Calculations on the reaction SiO* → O* + Si* on Rh(111) with rev-vdW-DF2 (remark: this method missed its lab check) yield an E_TS − E_IS, with the adsorbed reactant as initial state of 1.03 eV and an E_a,app (from the gas-phase reactant) of -1.86 eV.

With DD-RSH-CAM, we obtain for a P interstitial (P_i) in cubic diamond (C) a d_min(P–C), q = +1 of 1.70 Å, a d_min(P–C), q = 0 of 1.67 Å and a d_min(P–C), q = -1 of 1.53 Å.

Calculations on wurtzite-structure GaN with 12.5% of its cation sites occupied by Sc (stress-free, one quasi-random Ga42Sc6N48 cell) with DFT-PBEsol (remark: the same calculation in r2SCAN+rVV10 missed its lab check) yield an ordinary component of the high-frequency dielectric tensor, E ⊥ c of 6.01 and an electronic contribution-only relative permittivity ε_∞,33, 3 ∥ c of 6.20.

With DFT-r2SCAN, we obtain for an O atom (bonded to 3 In and 1 Zn; 3.06 Å from the defect) at an O vacancy holding one H (charge -1; as H on metal; the missing O was bonded to 2 In and 1 Ga; nearest metals In at 2.0 Å, In at 2.3 Å, Ga at 2.4 Å, Ga at 3.0 Å and Zn at 3.5 Å) in a-In–Ga–Zn–O with cation ratio In:Ga:Zn = 3:1:2 (remark: such values missed their lab check; a learned potential made the glass; metals trap two of the electrons, and in HSE06 such forms are almost never as stable as charge +1) a C_Q(¹⁷O) of -2.45 MHz and an asymmetry parameter η of the electric field gradient tensor of 0.44.

With r²SCAN+rVV10, we obtain for polar orthorhombic (Pca21) HfO2 with Ce on 6.25% of the cation sites ((111) film at 0% biaxial strain, one quasi-random Hf30Ce2O64 cell, uniform polarization reversal with oxygen crossing the cation planes, through Pbcm) (remark: this method missed its lab check; real films switch at far lower fields) an intrinsic E_c from the steepest slope of the path (forward) of 17.3 MV/cm and a backward intrinsic coercive field (maximum-slope estimate from the switching path) of 17.4 MV/cm.

Calculations on an ordered monolayer of the amine C18H39N (R-NH2 → RNH2*, R = octadecyl) on bare m-WO3(001) surface (1.84 molecules per nm², 1 per cell) with r²SCAN+rVV10 on rev-vdW-DF2 geometries (remark: not checked against measurements) yield a ΔE_rxn per molecule (vs uncoated surface + gas, negative if favourable) of -2.96 eV.

With RPBE ΔSCF on r²SCAN+rVV10 geometries, we obtain for a surface Ru atom (bonded to 6 Al and 4 Ru, and to 2 C of the adsorbate; 0.2 Å above the adsorbate-free surface's top heavy atom; one of 2 alike) beside intact adsorbed Cr(CO)6 on clean RuAl(110) (coverage 1.00 per nm²) (remark: its lab check passed, but had no case like this; its calibration, in a metal, may not carry over; at best metastable, as a reacted form is lower) a Ru 3d5/2 binding energy (referenced to the Fermi level, calibrated to one measured line) of 279.22 eV.

With DFT-HSE06, we obtain for Na incorporated on the In sublattice (NaIn) in ZnInGaO4 [No. 160] (remark: a charge may not be stable) a zero-phonon line for electron capture in charge state -1 of 2.09 eV, a Franck–Condon shift for electron capture at charge -1 of 1.02 eV, an average phonon energy ⟨ħω⟩ for electron trapping at a defect of charge -1 of 44 meV, a lower bound on the electron–phonon coupling strength (Huang–Rhys S) for electron capture at defect charge -1 of 23.5, a classical electron capture barrier ΔE_b (initial charge -1) of 0.28 eV and an emission maximum assuming radiative electron capture by a center of charge -1 of 1.07 eV.

With ωB97M-V/SMD//B3LYP-D4 with no outer waters, we obtain for aqueous [GaCl5]²⁻ (trigonal bipyramidal, singlet) a HOMO energy level (E_HOMO) of -9.205 eV, a lowest unoccupied MO energy (orbital may be spatially diffuse) of 0.462 eV, a solvation free energy (continuum model) of -685.3 kJ/mol and a dipole moment about the center of mass of 0.01 D.

With CCSD(T)//ωB97X-D3(BJ), we obtain for the gas-phase ion-pair formation e⁻ + SnHF2 → SnHF⁺ + F⁻ + e⁻ (remark: not checked against measurements) a thermochemical threshold E_th(0 K) of 9.57 eV.

Calculations on an ordered monolayer of the phosphonic acid C10H6F17O3P (R-PO(OH)2 → RPO3* + H2, R = 1H,1H,2H,2H-perfluorodecyl) on unmodified molybdenum (110) (2.86 molecules per nm², 1 per cell) with BEEF-vdW on rev-vdW-DF2 geometries (remark: not checked against measurements) yield a ΔE_rxn per molecule (vs uncoated surface + gas, negative if favourable) of -3.66 eV and a Φ_bare of 4.79 eV.

With ωB97M-V//ωB97X-D3(BJ), we obtain for gaseous Co(O2CH)2⁺ (triplet, cation of: bis(formato)cobalt) an electronic energy difference E(quintet) − E(triplet) of 0.52 eV.

Calculations on missing O atom near the interface of amorphous Al2O3 with amorphous InGaZnO4 (1.2 Å into the amorphous Al2O3 from interface 1, at a site bonded to 2 Al + 1 Ga, Fermi level at the VBM of amorphous InGaZnO4, against O2 molecules) with HISS (remark: one site in one model; includes a wider rearrangement of the stack; not converged with the cell's size; a lower structure may be missing; not checked against measurements) yield a ΔE_f, charge state +2 of -2.35 eV.

Calculations on an O atom (bonded to O, and to Ir of the surface; one of 2 alike) of intact adsorbed O2 on Ir(111) (clean surface) (coverage 0.98 per nm²) with RPBE ΔSCF on r²SCAN+rVV10 geometries (remark: not checked against measurements) yield an O 1s binding energy shift relative to O bonded to 2 H in gas-phase H2O, with the work function of the adsorbate-free surface added of -3.71 eV.

Calculations on the reaction cyclo[CH(SiCl)CHCHCHCH]* → cyclo[CH(Si)CHCHCHCH]* + Cl* on Mo/Si-terminated tetragonal MoSi2(110) with r²SCAN+rVV10//rev-vdW-DF2 (remark: not checked against measurements) yield a reaction energy with each species adsorbed separately of 0.23 eV.

With LAK on r²SCAN geometries, we obtain for interstitial H (charge 0; as H on metal; nearest metals Zn at 1.7 Å, Zn at 1.7 Å, Ga at 2.8 Å, Zn at 2.8 Å and Zn at 3.1 Å) in a-In–Ga–Zn–O with cation ratio In:Ga:Zn = 1:3:6 (remark: not checked against measurements; a learned potential made the glass; the structure isn't a minimum in HSE06; this form is never the stable one in HSE06) a second-moment width √M_2 of the full In, Ga and H ESR hyperfine envelope of 11.4 mT, an RMS field spread σ_B of the whole In, Ga and H EPR hyperfine pattern about its center of gravity (largest single-nucleus contribution excluded) of 2.0 mT and an unpaired-spin participation ratio relative to the cell size (about 150 atoms) of 0.067.

With r²SCAN ΔSCF on r²SCAN+rVV10 geometries, we obtain for a Hf atom (bonded to 4 F, and to Ru of the surface) of intact adsorbed HfF4 on bare Ru(0001) (coverage 0.99 per nm²) (remark: its lab check passed, but had no case like this; its calibration, in a metal, may not carry over; less sure for a transition metal in a compound) a Hf 4f7/2 binding energy (referenced to the Fermi level, calibrated to one measured line) of 15.79 eV.

Calculations on the etch step (*Si)3Si• + CH2F2(g) → (*Si)3SiF + CH2F(g) (the dangling bond taking F from CH2F2) on Si(111), with one H on each top Si atom (1.15 nm² cell) with r²SCAN+rVV10 (remark: its k-points omit Γ, so the gap may be too wide) yield a slab LUMO energy vs. vacuum after reaction, with any gas-phase product removed of -3.83 eV.

Calculations on the gas-phase dissociation C6H5F → C6H4F (SMILES Fc1[c]cccc1) + H (parent molecule: fluorobenzene) with PBE0-D3(BJ)//ωB97X-D3(BJ) (remark: not checked against measurements) yield an energy required to break the bond at T = 0 K of 4.77 eV.

With RPBE on rescaled rev-vdW-DF2 geometries, we obtain for Al-terminated θ-CuAl2(001) with one Cu atom 1.0 Å below the surface replaced by Ag (remark: the same calculation in rev-vdW-DF2 missed its lab check on pure metals) an Ag-for-Cu substitution energy vs. solid silver and copper of 0.44 eV and a seg. energy (ref. like site at depth 3.5 Å, negative favors this site) of -0.37 eV.

Calculations on H_i near the SiO2/Si0.75Ge0.25(110) interface, Si0.75Ge0.25 coherently strained to Si (8.5 Å into the Si0.75Ge0.25 from interface 2, bonded to 2 Si at charge +1, bonded to 1 Si at charge -1) with TASK (remark: one site in one model; the same calculation in HSE06 missed its lab check) yield a thermodynamic charge transition level ε(+1/-1) referenced to the Si0.75Ge0.25 valence band maximum of 0.33 eV.

With B2GP-PLYP-D3(BJ)//ωB97X-D3(BJ), we obtain for the gas-phase ion-pair formation e⁻ + SnO(OH) → Sn(OH)⁺ + O⁻ + e⁻ (remark: not checked against measurements) a thermochemical threshold E_th(0 K) of 8.74 eV.

Calculations on the Si adatom on the C49 ZrSi2(001) slab ending in a mixed Si–Zr layer (ideal cut) with DFT-r2SCAN (remark: this method missed its lab check on pure metals' adatoms; uses lower magnetic states in which it wasn't relaxed; this ideal face wouldn't be stable in equilibrium) yield a migration barrier along [100] of 0.47 eV and an energy barrier for migration parallel to [100] from the lowest metastable minimum on the path of 0.18 eV.

With ωB97M-V//ωB97X-D3(BJ), we obtain for the gas-phase ion-pair formation e⁻ + SiF4(NHMe2) → SiF3(NHMe2)⁺ + F⁻ + e⁻ (remark: not checked against measurements) a thermochemical threshold E_th(0 K) of 8.47 eV.